Computed values

RuIrCu2Zn4 (Amm2)
functional: r²SCAN
shear modulus: 55 GPa
Young modulus: 149 GPa

Pt2Mo-type Ni<sub>2</sub>Mo (Immm, #71)
functional: r²SCAN
shear modulus: 103 GPa
Young modulus: 273 GPa